Computed values

Task: estimate the GGA-PBEsol result for the (0001) face of rhombohedral Sc-Pd-Ag compound Sc4Pd2Ag in R-3m (22.2 Å thick layer).
Answer: E_vac − EF 2.76 eV

Q: What does r²SCAN give for substitutional Cd on the In site in tetragonal Ni-Cu-In compound NiCu2In in P4/mmm (1 out of 8)?
A: The average DOS within approximately ±0.4 eV of the Fermi level is 0.424 states/eV per atom.

Q: What does r2SCAN+D4 give for CuAs7PS7Br in P21/c?
A: The theoretical width of the largest electronic gap close to EF is 2.071 eV and the theoretical E_LUMO − E_HOMO is 2.071 eV.

Task: estimate the DFT-LDA result for substitutional Cu on the Ir site in hexagonal Mo-Ir-Rh compound Mo2Ir3Rh3 in P-6m2 (1 out of 9).
Answer: average DOS within approximately ±0.4 eV of the Fermi level 0.766 states/eV per atom

Task: estimate the HSE12s result for a neutral vacancy on the Cu sublattice in tetragonal Ru-Pt-Cu-Al compound RuPt2CuAl2 in P-4m2 (24-atom host supercell).
Answer: average DOS within approximately ±0.4 eV of the Fermi level 0.400 states/eV per atom

Task: estimate the rev-vdW-DF2 result for rhombohedral Ba2NiP (barium nickel phosphide) in R3m.
Answer: average DOS within approximately ±0.2 eV of the Fermi level 0.658 states/eV per atom and Fermi velocity averaged over the Fermi surface 3.546 10⁵ m/s

Task: estimate the HSEsol result for the (001) face of tetragonal Pt-Ni compound Pt2Ni in I4/mmm (22.0 Å thick layer).
Answer: theoretical band gap 0.00 eV

Task: estimate the EAM (force field) result for orthorhombic Mo-W-Pt compound Mo3WPt4 in Fmm2.
Answer: cell volume per atom 16.2 A^3/atom

Task: estimate the r²SCAN result for a neutral Ca vacancy in CaPd7 in Fm-3m (32-atom cell).
Answer: mean outward displacement of first-shell atoms from the defect site -0.094 Å and largest displacement magnitude among host-lattice atoms 0.094 Å

Q: What does r²SCAN give for the (100) surface of Hf2PdSi2 in C2/m (13.4 Å film)?
A: The E_vac − EF is 4.14 eV.

Q: What does AM05 give for the (100) surface of NaLaTiO4 in P4/nmm (9.4 Å film)?
A: The electron affinity χ is 2.03 eV.

Task: estimate the HSEsol result for the (010) face of monoclinic Cd2P3I in C2/c (13.9 Å thick layer).
Answer: electron affinity χ 4.04 eV